First-principles data

[DFT-PBEsol] orthorhombic Co1 Cu1 Ni1 Ti1 (Pmmm): mean density of states in a window of roughly ±0.4 eV centred on EF = 0.426 states/eV per atom
[DFT-PBEsol] hexagonal Ga2 Hf1 Pd4 Sc1 (P-6m2), neutral Ga-site vacancy (V_{Ga}), 32-atom cell: mean density of states in a window of roughly ±0.4 eV centred on EF = 0.538 states/eV per atom
[DFT-HSE06] Mg4RhPd2Ag (R-3m), neutral Ag vacancy, 32-atom cell: mean density of states in a window of roughly ±0.4 eV centred on EF = 0.331 states/eV per atom
[v2-sregTM] tetragonal Ge3 Pd1 Sr1 (I4mm), neutral Xe interstitial defect (Xeᵢ), 25-atom cell: mean density of states in a window of roughly ±0.4 eV centred on EF = 0.309 states/eV per atom
[DFT-r2SCAN] tetragonal Hf3 Si2 (P4/mbm), Pd at the Si position (Pd_{Si}), 4.17% Pd: mean density of states in a window of roughly ±0.4 eV centred on EF = 0.628 states/eV per atom
[DFT-PBEsol] A15 niobium-germanium, Sc at the Nb position (Sc_{Nb}), 8.33% Sc: mean density of states in a window of roughly ±0.4 eV centred on EF = 1.068 states/eV per atom
[DFT-r2SCAN] tetragonal Al2 Ir1 Ni2 Rh1 Ti2 (P-4m2), Hf at the Ti position (Hf_{Ti}), 1 in 8: mean density of states in a window of roughly ±0.4 eV centred on EF = 0.729 states/eV per atom
[MS2] monoclinic C2 Ge1 Si2 (Cm): mean density of states in a window of roughly ±0.4 eV centred on EF = 0.083 states/eV per atom
[r²SCAN+SOC] orthorhombic Ge4 La2 Pd3 Zn1 (C222), In at the Ge position (In_{Ge}) (site 2 of 3), 1 in 12: mean density of states in a window of roughly ±0.4 eV centred on EF = 0.395 states/eV per atom
[DFT-PBEsol] hexagonal Ga1 N1 Nb2 (P6₃/mmc), Zn at the Ga position (Zn_{Ga}), 12.5% Zn: mean density of states in a window of roughly ±0.4 eV centred on EF = 0.490 states/eV per atom
[rev-vdW-DF2] trigonal Au2 Zn3 (P-3m1), Ni at the Au position (Ni_{Au}), 1 in 18: mean density of states in a window of roughly ±0.4 eV centred on EF = 0.348 states/eV per atom
[HSEsol] MoPt3 (P4/mmm), Re substituting for Mo, 1 in 9: mean density of states in a window of roughly ±0.4 eV centred on EF = 0.567 states/eV per atom
[DFT-PBEsol] ScFe4Ga4Al4 (I4/mmm): mean density of states in a window of roughly ±0.4 eV centred on EF = 0.575 states/eV per atom, spin polarization near the Fermi level = -23.98 %, modulus of rigidity (Hill average) = 85.32 GPa, E_VRH = 211.5 GPa, c11 = 265.0 GPa, c12 = 67.53 GPa
[DFT-r2SCAN] orthorhombic Mo3 Pd13 (Amm2): mean density of states in a window of roughly ±0.4 eV centred on EF = 0.848 states/eV per atom
[DFT-HSE06] tetragonal Cu12 Nb1 Ti2 (I4/m): mean density of states in a window of roughly ±0.4 eV centred on EF = 0.437 states/eV per atom
[DFT-r2SCAN] orthorhombic Al1 Mg1 Pt1 (Pnma): mean density of states in a window of roughly ±0.4 eV centred on EF = 0.326 states/eV per atom
[DFT-PBEsol] cubic Au1 Cu4 Rh1 (F-43m), neutral Rh-site vacancy (V_{Rh}), 24-atom cell: mean density of states in a window of roughly ±0.4 eV centred on EF = 0.457 states/eV per atom
[DFT-PBEsol] trigonal C3 Ta2 Ti1 V3 (P3m1), N at the C position (N_{C}) (site 2 of 3), 8.33% N: mean density of states in a window of roughly ±0.4 eV centred on EF = 0.638 states/eV per atom
[DFT-PBEsol] hexagonal Hf1 P4 V6 (P-6m2), neutral P-site vacancy (v_{P}) (9-fold site), 33-atom cell: mean density of states in a window of roughly ±0.4 eV centred on EF = 0.836 states/eV per atom
[DFT-PBEsol] YMn8Fe4 (Immm), V substituting for Mn (14-fold site), 1 in 16 (remark: doubtful): mean density of states in a window of roughly ±0.4 eV centred on EF = 1.332 states/eV per atom, spin polarization near the Fermi level = 4.70 %, cell spin magnetic moment = 8.156 μB, maximum spin magnetic moment on a single atom = 1.266 μB
[DFT (LDA)] Mg4CuGa (C2/c): mean density of states in a window of roughly ±0.4 eV centred on EF = 0.385 states/eV per atom
[AM05] A15 V3Pt (Pm-3n): mean density of states in a window of roughly ±0.4 eV centred on EF = 1.263 states/eV per atom
[SG4] monoclinic Al3 Ga1 Pt2 Si2 Sr2 (C2): mean density of states in a window of roughly ±0.4 eV centred on EF = 0.365 states/eV per atom, mixing enthalpy with respect to I4mm SrPtAl₂Si and I4mm SrPtGa₂Si = 2.452 meV/atom
[DFT-HSE06] rhombohedral N5 Nb1 Zr4 (R-3m), neutral Nb on the Zr site (Nb_{Zr}) (site 1 of 2), 30-atom cell: mean density of states in a window of roughly ±0.4 eV centred on EF = 0.247 states/eV per atom